Calculated properties

a shorted capacitor of wurtzite Al0.67Sc0.33N (0001) between SrO-ended SrRuO3(001) electrodes (8 cation planes thick, ordered alloy with zigzag chains of the rarer cation, cubic perovskite SrRuO3 strained to fit the film, abrupt single-domain model, polarity named as it started, planes counted from the interface that the polarization points away from) was studied in r²SCAN+rVV10 (remark: not checked against measurements; the electrode is strained by up to 6.2%; the film didn't stay uniform, so its phase and any polarization are only the starting ones; an electrode reconstructed), where its local density of states at the Fermi energy in cation plane 1 equals 0.022 per eV per cation, its local density of states at the Fermi energy in cation plane 2 equals 0.010 per eV per cation, its local density of states at the Fermi energy in cation plane 3 equals 0.0037 per eV per cation, its local density of states at the Fermi energy in cation plane 4 equals 0.00087 per eV per cation, its local density of states at the Fermi energy in cation plane 5 equals 0.00034 per eV per cation and its local density of states at the Fermi energy in cation plane 6 equals 0.00017 per eV per cation.